Q: What does DFT (r2SCAN) give for the (011) face of La4Ru3Al5 intermetallic in #38?
A: The surface formation energy is 0.9 J/m².

Q: What does DFT (r2SCAN) give for the (103) surface of CuRhSnS4 in Imma (remark: may be polar)?
A: The surface formation energy is 0.7 J/m².

Task: estimate the DFT-PBE result for the (103) face of lithium nickel phosphide LiNi2P2 in #139 (NM calculation).
Answer: surface formation energy 0.8 J/m²

Q: What does DFT-PBE give for the (11-20) surface of NiAs-type TiSe in P63/mmc?
A: The surface formation energy is 0.9 J/m².

Task: estimate the r2SCAN+rVV10 result for Na3TaBr2F6(001) surface in #2.
Answer: surface formation energy 0.2 J/m²

Q: What does DFT-PBE give for the (010) face of yttrium rhenium silicide YRe4Si2 in #65?
A: The surface formation energy is 1.7 J/m².

Q: What does r2SCAN+rVV10 give for the (001) face of barium copper gallium silicide Ba4CuGaSi2 in #38?
A: The surface formation energy is 0.4 J/m².

Q: What does DFT (r2SCAN) give for C15 Au2Pb(111) surface (alternative termination)?
A: The surface formation energy is 0.7 J/m².